According to r²SCAN+rVV10, YSc2Ga2N5 (R3m) has a calculated minimum vertical band gap of 1.347 eV.
According to GLLB-SC, Tl2TeCl4Br2 (I4/mmm) has a CBM effective mass of 0.65 m₀.
According to PBEsol, cubic NbRuCo4 (F-43m, #216) (+1.5% biaxial strain in the (111) plane) has a lattice parameter a of 6.620 Å, a density ρ of 9.842 g/cm3, a mean distance to the closest neighbouring atom of 2.447 Å, a shortest Co nearest-neighbour distance of 2.313 Å, a longest Co bond length in the first coordination shell of 2.376 Å and a lattice strain Δd/d0 of the (111) planes of -1.232 %.
At the mBEEF level, MnPtS2 (R-3m) (spins alternating (11-20) planes) shows a net magnetic moment μ of 0.00 μB per atom.
At the MACE-MPA-0 (machine-learned potential) level, La2Ir2Ag (Cmmm) shows an average volume per atom of 24.2 Å³ per atom.
At the PET-OMat-S (machine-learned potential) level, orthorhombic LuCrB4 (Cmmm, #65) (remark: without LO-TO splitting) shows an ω_max(Γ) of 954 1/cm.
At the r²SCAN level, monoclinic Ga2ScAlO6 (C2/m, #12) (on the lattice of Lu2ScAlO6) shows a CBM effective mass of 0.32 m₀.
At the EV93 level, rhombohedral Hg2Mg3S4Se (R3m, #160) shows a CBM effective mass of 0.21 m₀.
At the RPA@r²SCAN level, monoclinic InSiGe2C3N (Pm, #6) shows a heat of formation of 0.11 eV per atom.
According to SevenNet-l3i5 (machine-learned potential), tetragonal CrMn2Al5 (I4/mmm, #139) has a lowest Γ-point phonon frequency excluding acoustic modes (imaginary reported as negative) of 121.5 1/cm.
According to MS-B86bl, cubic Ru5Ni3 (Im-3m, #229) has a net magnetic moment μ of 0.21 μB per atom.
At the vdW-DF3-opt2 level, tetragonal TaZnAl2 (P4/mmm, #123) shows a polycrystalline longitudinal elastic wave velocity vl of 5.336 km/s, a transverse acoustic velocity vT in polycrystalline form of 3.026 km/s and an elastic Debye temperature θD of 403.7 K.